DFT results

We ran HSE06 on a complex of a Si-on-Zr substitution and a Si-on-Zr substitution (SiZr–SiZr) in monoclinic zirconia (space group P2$_{1}$/c) (charge -1, spin 1/2, about C1 symmetry, nucleus: Zr with 7 O at 2.07 to 2.26 Å, 3.37 Å from the atom with the most spin) (remark: hardly checked against measurements for such a metal; this charge is never the stable one; the orbital term is left out, and may be large; the isotropic part lacks core polarization) and found that its axial hyperfine parameter b of ⁹¹Zr (defined by A∥ = a + 2b) is -4.89 MHz.

We ran r²SCAN on HSE06 geometries on a complex of a W-on-Hf substitution and a Zr vacancy defect (WHf–VZr) in ordered Hf$_{0.5}$Zr$_{0.5}$O$_{2}$ (space group Pc) (polar orthorhombic phase, Hf and Zr in alternate (001) planes, charge -3, spin 1/2, about C1 symmetry, nucleus: Zr with 7 O at 2.03 to 2.26 Å, 3.75 Å from the atom with the most spin) (remark: hardly checked against measurements for such a metal; the isotropic part lacks core polarization; in a test radical the isotropic part was over 25% off the all-electron value) and found that its axial hyperfine parameter b of ⁹¹Zr (defined by A∥ = a + 2b) is -0.86 MHz.